DFT results

With r2SCAN+rVV10, we obtain for a surface Cl atom (bonded to Ge, and to Al of the adsorbate; 0.1 Å above the adsorbate-free surface's top heavy atom) beside reacted AlMe2Cl (split into CH3AlCl2 (with Cl from the slab, on Cl) and CH3 (on Si)) on (2×1)-reconstructed Si0.5Ge0.5(100) with each dimer atom capped by a single Cl (adsorbate coverage of 0.82 per nm²) (remark: one random arrangement of the alloy; other products may be lower) a Cl–Ge bond length of 2.29 Å and a substrate–adsorbate bond distance d(Cl–Al) of 2.37 Å.